Calculated properties

Compound	Space group	Case	Theory	⁶⁷Zn quadrupolar coupling constant CQ [MHz]	Site spin magnetisation (Voronoi-cell integration) [electrons]
wurtzite ZnO	P6₃mc	complex formed by a S-on-O substitution and a N-on-O substitution (S_O–N_O), charge +2, spin 1/2, about C1 symmetry, nucleus: Zn with 2 O at 1.85 to 1.86 Å, 1 N at 2.07 Å and 1 S at 2.38 Å, 2.07 Å from the atom with the most spin	PBEsol on HSE06 geometries	52.5	0.058
alpha-Al₂O₃	R-3c	complex formed by a Zn-on-Al substitution and a Cl-on-O substitution (Zn_Al–Cl_O), charge +1, spin 1/2, about C1 symmetry, nucleus: Zn with 3 O at 1.84 to 1.90 Å and 1 Cl at 2.41 Å, part of the defect, 2.77 Å from the atom with the most spin	r2SCAN on HSE06 geometries	53.3	0.006